First-principles data

Compound  System  Method  Atomic-sphere magnetic moment of the Ir at t = 18.33 fs [μB]  Atomic-sphere magnetic moment of the Ir at t = 34.98 fs [μB]  Atomic-sphere magnetic moment of the Ir at t = 52.63 fs [μB]  Atomic-sphere magnetic moment of the Ir at t = 71.57 fs [μB]  Atomic-sphere magnetic moment of the Ir at t = 95.93 fs [μB]  Atomic-sphere magnetic moment of the Ir at t = 123.13 fs [μB]
bare (111) face of Ir  recoil ejection of Ir from the surface, Ir recoil of 12.25 eV, one trajectory, polar 25° from the outward normal, azimuth random among open directions, the Ir being the highest atom with 9 bonds to surface Ir atoms, 0.76 nm² cell, 0 K  r²SCAN molecular dynamics  0.00  1.04  1.41  1.69  1.98  2.16